Computed values

Task: estimate the Ziman's formula (on r2SCAN's electron-phonon coupling, with PBEsol's spin-orbit correction) result for Au₃Ba₂Zn (space group Imm2) (spin-orbit: if heavy).
Answer: relative increase in electron-phonon resistivity with temperature at room temperature in r²SCAN (spin-orbit correction included, if any) 0.341 % per K

Q: What does Ziman's formula (on r2SCAN's electron-phonon coupling, with PBEsol's spin-orbit correction) give for Y2SnTe (space group R-3m)?
A: The relative increase in electron-phonon resistivity with temperature at room temperature in r²SCAN (spin-orbit correction included, if any) is 0.356 % per K.

Q: What does Ziman's formula (on r2SCAN's electron-phonon coupling, with PBEsol's spin-orbit correction) give for C₃Hf₂Ta₂ (space group C2/m)?
A: The relative increase in electron-phonon resistivity with temperature at room temperature in r²SCAN (spin-orbit correction included, if any) is 0.437 % per K.

Task: estimate the Ziman's formula (on r2SCAN's electron-phonon coupling, with PBEsol's spin-orbit correction) result for BiCHf₂ (space group P6₃/mmc) (spin-orbit: if heavy).
Answer: relative increase in electron-phonon resistivity with temperature at room temperature in r²SCAN (spin-orbit correction included, if any) 0.363 % per K